Simulation summary

| Crystal | Space group | Method | Remark | Magnetic moment [μB/atom] |
|---|---|---|---|---|
| orthorhombic magnesium iron chromium oxide MgFeCrO<sub>4</sub> | Imma | r²SCAN+U | - | 0.29 |
| trigonal iron germanide Fe<sub>5</sub>Ge | P-3m1 | r2SCAN | - | 2.15 |
| orthorhombic ZnSnSbP | I2<sub>1</sub>2<sub>1</sub>2<sub>1</sub> | r²SCAN+rVV10 | - | 0.00 |
| tetragonal potassium copper zinc telluride KCuZnTe<sub>2</sub> | I-4m2 | r²SCAN+rVV10 | - | 0.00 |
| monoclinic Ba<sub>2</sub>Ca(BO<sub>3</sub>)<sub>2</sub> | C2/m | r2SCAN | - | 0.00 |
| P4O3S6 | P21/m | r²SCAN+D4 | - | 0.00 |
| tetragonal Na<sub>2</sub>HgGeSe<sub>4</sub> | I-4 | r2SCAN | - | 0.00 |
| orthorhombic Bi<sub>2</sub>O<sub>2</sub>S | Pnnm | r2SCAN | - | 0.00 |
| tetragonal praseodymium iron boride PrFe<sub>4</sub>B<sub>4</sub> | P4<sub>2</sub>/n | r2SCAN | 4f moments left out | 0.00 |
| LaGaO3 | Pm-3m | HSE06 | - | 0.00 |
| orthorhombic barium calcium nickel germanide BaCaNi<sub>3</sub>Ge<sub>2</sub> | Pmma | r2SCAN | - | 0.00 |
| rhombohedral CuGePSe | R3m | r2SCAN | - | 0.00 |
| rhombohedral NbW<sub>4</sub> intermetallic | R-3m | r²SCAN+rVV10 | - | 0.00 |
| cubic ThBi intermetallic | Fm-3m | r2SCAN | - | 0.00 |
| Cu4MnS4 | P-43m | r2SCAN | - | 0.33 |
| orthorhombic yttrium zinc sulfide Y<sub>2</sub>ZnS | Cmcm | r2SCAN | - | 0.00 |
| orthorhombic thorium molybdenum carbide ThMoC<sub>2</sub> | Pnma | r2SCAN | - | 0.00 |
| Chevrel phase CeMo<sub>6</sub>S<sub>8</sub> | - | r²SCAN+rVV10 | the magnetic order is undecided | 0.00 |
| rhombohedral AlGeTe | R-3m | r²SCAN+rVV10 | - | 0.00 |
| rhombohedral Al<sub>4</sub>C<sub>3</sub> | R-3m | r2SCAN | - | 0.00 |
| hexagonal Ag<sub>6</sub>ZnAl intermetallic | P-6m2 | r2SCAN | - | 0.00 |
| NbCoSn | F-43m | r2SCAN | - | 0.00 |
| orthorhombic scandium silicide Sc<sub>2</sub>Si | Pnma | r²SCAN+rVV10 | - | 0.60 |
| orthorhombic Sc<sub>4</sub>SiS<sub>2</sub> | Cmcm | r2SCAN | - | 0.00 |